DFT results

We ran PET-OMAD-S (machine-learned potential) on Au2Br3Cl3Cs2 (Fmm2) and found that its atomic volume is 30.9 Å³ per atom.

When ClGd2I2N (P-4m2) is calculated with SevenNet-l3i5 (machine-learned potential), the formation energy from the elements is -1.21 eV per atom.

When HfRuTi2O8 (C2/m) is calculated with PBEsol, the formation energy from the elements is -2.69 eV per atom.

We ran PBEsol on AlBi2FeO6 (R3) and found that its atomic volume is 11.8 Å³ per atom.

When anti-CdI2-type tungsten hemicarbide (+1.6% biaxial strain in the (0001) plane) is calculated with PBEsol, the lattice parameter a is 3.080 Å, the c-axis length is 4.579 Å, the density is 16.76 g/cm3, the mean distance to the closest neighbouring atom is 2.121 Å, the shortest center-to-vertex distance in the W coordination polyhedron is 2.121 Å and the longest center-to-vertex distance in the W coordination polyhedron is 2.121 Å. Experimentally, unstrained W2C (Mo2C type, P-3m1) has a density of 17.2 g/cm³ (pycnometer). Experimentally, unstrained W2C (anti-CdI2 type, P-3m1) has a = 3, c = 4.73 Å.

When Al5As3Sb2 (C2) is calculated with PBE, the atomic volume is 26.0 Å³ per atom.

We ran PBE on AsBr2KSn2 (P-6m2) (remark: without LO-TO splitting) and found that its ω_max(Γ) is 152 cm-1.

When WS3 (P4/nmm) is calculated with PET-OMAD-S (machine-learned potential) (remark: doubtful: it relaxed to a cell whose proportions differ from the given one's by over 8%), the bulk modulus B is 24 GPa.

We ran MACE-MPA-0 (machine-learned potential) on CrTiZrN3 (Imm2) and found that its atomic volume is 10.2 Å³ per atom.

When HfNbSi4Ti2 (Pmmm) is calculated with PET-MAD-S 1.6 (machine-learned potential) (remark: without LO-TO splitting), the ω_max(Γ) is 384 cm-1.

When AlN3Zr4 (P6_3/mmc) (on the lattice of Ti4AlN3) is calculated with PBEsol, the mean distance to the closest neighbouring atom is 2.184 Å and the average distance from the Zr site to the atoms in its nearest-neighbour shell is 2.126 Å.

We ran r2SCAN+D3(BJ) on Bi3S2Sb3Se4 (P3m1) (at 4.5 GPa) and found that its lattice parameter a is 4.027 Å, its c-axis length is 21.80 Å, its density is 7.443 g/cm3, its mean distance to the closest neighbouring atom is 2.803 Å, its shortest center-to-vertex distance in the Se coordination polyhedron is 2.785 Å and its longest center-to-vertex distance in the Se coordination polyhedron is 3.020 Å.

When CaPbSe2 (R-3m) is calculated with PBEsol, the electron effective mass m* is 0.20 m_e.

When SeSn3Te2 (C2/m) (-0.8% uniaxial strain along [010]) is calculated with PET-MAD-S 1.6 (machine-learned potential), the atomic volume is 30.7 Å³ per atom.

We ran PBEsol on FeAl (Pm-3m) and found that its magnetic moment per atom is 0.35 μ_B/atom.

We ran r2SCAN+rVV10 on PbAl2HfO6 (P4/mmm) and found that its calculated lowest direct bandgap is 3.493 eV.

When ordered Hf0.5Ti0.5Si (P2_1/m) is calculated with WC, the average DOS within approximately ±0.2 eV of the Fermi level is 0.280 states/eV per atom.

We ran LDA on LuO6Y3 (R3) (remark: doubtful) and found that its hole effective mass (harmonic mean over directions) is 1.950 m_e.

We ran PBEsol on Ge2SbV (R3m) (remark: doubtful: it includes the strain energy of another functional's geometry) and found that its formation energy from the elements is 0.20 eV per atom.

When Al2SeS (R3m) is calculated with LDA, the electron effective mass m* is 0.43 m_e.

When LuCo4B (P6/mmm) (on the lattice of YCo4B) is calculated with PBEsol, the magnetic moment per atom is 0.61 μ_B/atom. Measurements on unstrained LuCo4B (P6/mmm) find a saturation moment per atom of 0.357 μB.

When Cl6Cs2InLi (R-3m) (-0.8% biaxial strain in the (0001) plane) is calculated with PBEsol, the electron effective mass m* is 0.71 m_e.

When GaAlAsSb (R3m) (+2% biaxial strain in the (10-10) plane) is calculated with PBE (remark: without LO-TO splitting), the ω_max(Γ) is 308 cm-1.

We ran PBE+D3 on Ag2PbSe4Sn (I-4) (+3.38% shear strain between [110] and [001]) and found that its calculated VBM–CBM gap is 0.52 eV.

When TiBi2S6 (Fdd2) (-1.5% biaxial strain in the (001) plane) is calculated with LDA, the calculated VBM–CBM gap is 0.58 eV.

We ran PET-OMat-S (machine-learned potential) on Co2IrNi (R-3m) (remark: not the ground state) and found that its wavenumber of the lowest-lying optical phonon at the Brillouin zone centre (negative if imaginary) is 87.00 cm-1.

When Al2NP (R3m) (+1.6% uniaxial strain along [1-100]) is calculated with BLYP, the atomic volume is 16.3 Å³ per atom.

We ran AM05 on NiAs-type nickel monoantimonide and found that its wavenumber of the lowest-lying optical phonon at the Brillouin zone centre (negative if imaginary) is 137.6 cm-1.

We ran PBEsol on Ba2OS (R-3m) and found that its atomic volume is 25.6 Å³ per atom.

When Si2CGe (P3m1) (-3.6% uniaxial strain along [0001]) is calculated with PET-OMat-S (machine-learned potential) (remark: without LO-TO splitting), the ω_max(Γ) is 725 cm-1.

When ordered Sn0.5Si0.5O2 (Cmmm) (-1% biaxial strain in the (001) plane) is calculated with PBEsol (remark: without LO-TO splitting), the ω_max(Γ) is 847 cm-1.

We ran PBE on CdB2ZrO6 (R-3) (-1% biaxial strain in the (0001) plane) and found that its lattice parameter a is 4.896 Å, its c-axis length is 16.15 Å, its density is 4.774 g/cm3, its mean distance to the closest neighbouring atom is 1.552 Å, its shortest center-to-vertex distance in the O coordination polyhedron is 1.383 Å and its longest center-to-vertex distance in the O coordination polyhedron is 1.383 Å.